First-principles data

| Formula | Symmetry | Case | Theory | Formation energy [eV/atom] | experimental value |
|---|---|---|---|---|---|
| Hf2MoTl | Fm-3m | - | r²SCAN | 0.04 | - |
| orthorhombic Th3RuTe2 | #63 | - | r2SCAN+rVV10 | -0.88 | - |
| cubic NbO | #221 | - | r²SCAN | -2.22 | formation enthalpy = -406 kJ/mol (298 K) |
| monoclinic MnCo4Sn6 | #8 | - | r²SCAN | 0.08 | - |
| orthorhombic NiIrSi | #62 | - | r²SCAN | -0.55 | - |
| tetragonal AgPd3S4 | #84 | - | r²SCAN | -0.36 | - |
| Be8Cd7SnGe16P32 | I-4 | no spin | r2SCANh | -0.18 | - |
| triclinic La3Mo4O16F | #2 | - | HSE06 | -2.66 | - |
| Hf5CuSb3 | P63/mcm | - | r²SCAN | -0.55 | - |
| orthorhombic Mg2GaPN4 | #31 | - | HSE06 | -0.87 | - |
| orthorhombic Cu8Cd3ZrSn4Te8Se8 | #44 | - | r2SCAN+rVV10 | -0.33 | - |
| orthorhombic Tm3RhGe2 | #62 | - | r²SCAN | -1.00 | - |